1. β-Si<sub>3</sub>N<sub>4</sub>, vacant N site next to a vacant Si site, charge -3, on the N site with 3 Si at 1.73 Å, atom: Si with 4 N at 1.61 to 1.79 Å, 2.8 Å from the defect: PBEsol ΔSCF on r2SCAN geometries (remark: such values missed their lab check; the frozen core may make Si's shifts 10 to 20% too large) core-level Si 2p binding-energy shift (relative to the perfect crystal) -2.32 eV
2. bare TiN(100), reaction [CH3O]* + Mo(PhEt)2 → [CH3O]Mo(PhEt)* + PhEt (Mo(PhEt)2 = bis(ethylbenzene)molybdenum) at a full inhibitor layer of trimethoxy(propyl)silane (bound by Si(nPr)(OMe)3 → SiC5H13O2* + CH3O*; 1.7 per nm²), less one molecule per cell,, 1.78 nm² cell: rev-vdW-DF2//r2SCAN+rVV10 (remark: not checked against measurements; from a constrained structure, not a true saddle; its electronic state is in doubt) transition-state energy (relative to the separated reactants) 1.74 eV, activation barrier (from the adsorbed state) 2.55 eV
3. first transition state in the aqueous cleavage of the Ge-H bond of Ge(OH)3-H by F⁻, 3 further explicit waters, etchant at 1 mol/L, associative path; at this point: Ge-F forms: B3LYP-D4/C-PCM Ge-H distance (bond to the leaving group) 1.521 Å, magnitude of the imaginary frequency 90 cm-1, Ge-F distance (forming bond) 2.503 Å, angle between the forming bond and the bond to the leaving group 77 degrees
4. a-HfO<sub>2</sub> with a surface OH coverage of 6.7 per nm², reaction Hf(NMe2)4 → HfC8H24N4(H)* (in which the surface's O-H bond parts, with what it took from the surface in brackets; Hf(NMe2)4 = tetrakis(dimethylamido)hafnium) at a full inhibitor layer of hexamethyldisilazane (bound by SiMe3(NHSiMe3) + H* → SiC3H9* + SiC3H11N; 2.5 per nm²), less one molecule per cell,, 1.19 nm² cell: r2SCAN+rVV10 (remark: not checked against measurements; one patch of a glass that a learned potential made) transition-state energy (relative to the separated reactants) -0.87 eV, activation barrier (from the adsorbed state) 0.16 eV, shift of the transition-state energy by the inhibitor (inhibited less uninhibited surface, each at its best site) 1.58 eV
5. amorphous 2:3:1 indium-gallium-zinc oxide, O atom (bonded to 2 In and 1 Ga; 3.24 Å from the defect) at an O vacancy holding one H (charge +1; as H on metal; the missing O was bonded to 2 In and 1 Ga; nearest metals Ga at 1.7 Å, In at 2.1 Å, In at 3.3 Å, In at 3.5 Å and Ga at 3.6 Å): r2SCAN (remark: not checked against measurements; a learned potential made the glass; without the cell's charged background, about 0.2 eV higher per unit of positive charge; with the core hole its sign may differ) initial-state O 1s binding-energy shift (relative to its element's mean in the defect-free film) -0.20 eV, initial-state O 1s binding-energy shift (relative to the same atom without the defect) 0.06 eV
6. Ru(0001), with a quarter layer of O in hcp hollows (2×2), C atom (bonded to 3 H and N; 1.5 Å above the adsorbate-free surface's top heavy atom) of intact adsorbed Sn(NMe2)4, coverage 0.99 per nm²: r2SCAN on r2SCAN+rVV10 geometries (remark: at best metastable, as a reacted form is lower; a bond of the surface opens) Bader charge of C (ground state) 0.31 e, Bader charge of C (with the core hole, counting its charge) -0.77 e, adsorbate's gain of Bader electrons with the core hole (which overstates the charge transfer) 0.60
7. coherently strained 2 ML Zn overlayer on Cu(111): RPBE (remark: the added element's arrangement is assumed) work function 4.1 eV
8. t-Hf<sub>0.5</sub>Zr<sub>0.5</sub>O<sub>2</sub>:Ca (P42/nmc) with 3.12% Ca on the cation sublattice and 1.56% charge-compensating V_O on the O sublattice, clamped to the polar phase's (111) plane at -3% biaxial strain, in its own lowest orientation, one quasi-random Zr16Hf15CaO63 cell: PBEsol (remark: not checked against measurements; the tetragonal cell is distorted, and is tetragonal only on average) shortest edge of the pseudocubic cell 5.120 Å, middle edge of the pseudocubic cell 5.129 Å, longest edge of the pseudocubic cell 5.253 Å
9. LaAu2 (space group P6/mmm), r2SCAN structure: HSE06 + Boltzmann transport with a constant mean free path (remark: the same calculation in r2SCAN missed its lab check; the lattice has imaginary phonons at 295 K in one or more functionals) ordinary weak-field Hall coefficient at 295 K (negative if electron-like) (field along a) 0.929 ×10⁻¹⁰ m³/C, ordinary weak-field Hall coefficient at 295 K (negative if electron-like) (field along c) 0.377 ×10⁻¹⁰ m³/C, ordinary weak-field Hall coefficient at 295 K (negative if electron-like) (averaged over directions) 0.745 ×10⁻¹⁰ m³/C
10. EI fragmentation CaBr + e⁻ → Br⁺ + Ca + 2e⁻ in the gas phase: r2SCAN-D4//ωB97X-D3(BJ) (remark: not checked against measurements) thermochemical threshold energy at 0 K 15.80 eV
11. Ga<sub>2</sub>O<sub>3</sub> in the amorphous phase, Ga atom (bonded to 4 O; 3.26 Å from the defect) at interstitial H (charge +1; as a hydroxyl; nearest metals Ga at 2.4 Å, Ga at 2.5 Å, Ga at 2.8 Å, Ga at 3.3 Å and Ga at 3.3 Å): r2SCAN (remark: such values missed their lab check; a learned potential made the glass; includes a lasting rearrangement of the glass) quadrupole coupling C_Q of ⁷¹Ga -19.6 MHz, field-gradient asymmetry η 0.47
12. Pca2_1 ZrO<sub>2</sub> (001) slab in vacuum (2 cation layers), polar axis c, with 2 H2O taken up on each face and 1 × (H⁺ taken off on the positive face and H⁺ added on the negative face) per 27 Å² cell: LDA on r2SCAN+rVV10 geometries (remark: not checked against measurements) surface energy (mean of both faces, relative to the crystal and free H2O at 0 K) -0.6 J/m2, energy relative to the bulk monoclinic (P21/c) phase and free H2O at 0 K -449.6 meV per cation, energy of the crystal that it was cut from relative to the bulk monoclinic (P21/c) phase 40.1 meV per cation
13. otherwise H-covered Si(001) with a (2×1) reconstruction, reaction F* + H* → HF(g) (recombinative desorption) at neighbouring atoms of two dimers in one row (Ge-F and Ge-H), 2.36 nm² cell: HSE06-D3(BJ)//r2SCAN+rVV10 with a ωB97M-V cluster correction (remark: r2SCAN+rVV10 missed its lab check on barriers; a state with two lone dangling bonds may have a lower, spin-polarized form) activation barrier 2.04 eV, reverse barrier (from the adsorbed products) 0.26 eV
14. free pair of neutral sodium and platinum atoms, lowest electronic state found, positive if the Pt end is positive: scalar-relativistic r2SCAN dipole moment (1.2 Å apart) -1.70 D, dipole moment (1.3 Å apart) -4.63 D, dipole moment (1.4 Å apart) -5.19 D, dipole moment (1.5 Å apart) -5.13 D, dipole moment (1.6 Å apart) -5.07 D, dipole moment (1.8 Å apart) -5.15 D
15. dissociative electron attachment to gas-phase Nb(SH)<sub>3</sub> forming SH⁻ and Nb(SH)<sub>2</sub>: ωB97M-V//ωB97X-D3(BJ) (remark: not checked against measurements; the neutral has a lower form) thermochemical threshold energy at 0 K 1.24 eV
16. the gas-phase abstraction CuI + CH3 → Cu + CH3I: ωB97M-V//ωB97X-D3(BJ) (remark: this method missed its lab check on transition metals' reaction enthalpies) reaction enthalpy at 298 K 39.8 kJ/mol, Gibbs energy of reaction at 100 °C and 1 bar 51.7 kJ/mol, Gibbs energy of reaction at 200 °C and 1 bar 55.2 kJ/mol, Gibbs energy of reaction at 300 °C and 1 bar 58.8 kJ/mol, Gibbs energy of reaction at 400 °C and 1 bar 62.5 kJ/mol